compound & theory & remark & result \\
\hline
Re(0001) contact to monolayer WSe₂ & r2SCAN+rVV10 & - & work of adhesion W_adh for rigid separation 1.15 J/m^2; interfacial separation d_int 2.58 angstrom; WF of the contact 5.08 eV; vacuum level with the sheet relative to that without it -0.924 eV \\
orthorhombic SrSnO₃(001) on a cubic GaAs(110) substrate & r2SCAN+rVV10 & - & interfacial work of separation 1.37 J/m^2; minimum atom–atom distance between film and substrate 1.95 angstrom; interfacial dipole -1.19 eV \\
cubic Si(111)/zircon-type HfSiO₄(100) heterointerface & r2SCAN+rVV10 with HSE06 band edges & - & VBO (Si − HfSiO₄) 5.05 eV; CBO (Si − HfSiO₄) -1.13 eV \\
cubic CoSi₂(110)/α-B₆O(011̄2) stack & r2SCAN+rVV10 with HSE06 band edges & this method failed a lab check: a barrier's change between two metals on one substrate & n-type SBH 1.23 eV; p-type SBH 1.58 eV \\
HfO₂(001) [Pbca]/SiO₂(001) [P4₁2₁2] heterointerface & r2SCAN+rVV10 with HSE06 band edges & - & VBO (HfO₂ − SiO₂) 0.244 eV; CBO (HfO₂ − SiO₂) -1.30 eV \\
Fd-3m LiGa(110) on Ama2 Sr2GeSe4(100) & r2SCAN+rVV10 & this method failed a lab check: work of separation & interfacial work of separation 0.873 J/m^2 \\
cubic InP(111)B on an orthorhombic SrCaGe(001) substrate & r2SCAN+rVV10 & - & interfacial work of separation 1.53 J/m^2; minimum atom–atom distance between film and substrate 2.54 angstrom; interfacial dipole 1.31 eV \\
P21/c SrNb2O6(010) on Cc Cu2SnS3(010) & r2SCAN+rVV10 with HSE06 band edges & - & VBO (SrNb₂O₆ − Cu₂SnS₃) -2.37 eV; CBO (SrNb₂O₆ − Cu₂SnS₃) 1.54 eV \\
monolayer phosphorene on PtTe & r2SCAN+rVV10 with HSE06 band edges & this method failed a lab check: a barrier's change between two contacts, against spectra & n-type SBH 0.874 eV; p-type SBH 0.643 eV \\
orthorhombic CsS(010) on a monoclinic Y₂GeO₅(201̄) substrate & r2SCAN+rVV10 & - & interfacial work of separation 0.525 J/m^2; minimum atom–atom distance between film and substrate 2.54 angstrom; interfacial dipole -0.377 eV \\
MoSi₂N₄/GaGeTe heterobilayer & r2SCAN+rVV10 with HSE06 band edges & - & CBO (MoSi₂N₄ − GaGeTe) 0.0965 eV \\
Fm-3m Au(110) on I4/mcm BaTe2(112) & r2SCAN+rVV10 & this method failed a lab check: work of separation & interfacial work of separation 1.24 J/m^2 \\